DFT results

Crystal, Space group, Theory, E_form [eV atom⁻¹]
CdAl2Te4, "P4/nbm, tetragonal", MACE-MPA-0 (machine-learned potential), -0.32